DFT results

* Sc8Mg5Al7 in R-3m: DFT-PBE net moment 0.00 μB/atom
* Lu3O3(BO3) in P-1, no. 2: DFT-PBE volume 13.2 Å³/atom